Calculated properties

| Formula | Space group | Method | Result |
|---|---|---|---|
| tetragonal ordered In$_{0.75}$Ga$_{0.25}$ | P4/mmm, tetragonal | r2SCAN meta-GGA | electrons per atom (filled shells, Ga 4p) 1.7; band centre from the Fermi level (filled shells, Ga 4p) -3.77 eV |
| tetragonal V$_{3}$IrPt$_{2}$ | P4/mmm, tetragonal | r2SCAN meta-GGA | states at Fermi level with spin-orbit coupling 0.69 per eV per atom; cohesive energy with spin-orbit coupling 5.71 eV/atom |
| trigonal Rb$_{3}$Y(AsO$_{4}$)$_{2}$ | P$\bar{3}$m1, trigonal | r2SCAN meta-GGA | energy of formation -2.2 eV/atom |
| tetragonal CaCuZnSi$_{2}$ | I$\bar{4}$m2, tetragonal | r2SCAN meta-GGA | permittivity at 633 nm (ε1) 4.7; permittivity at 633 nm (ε2) 15 |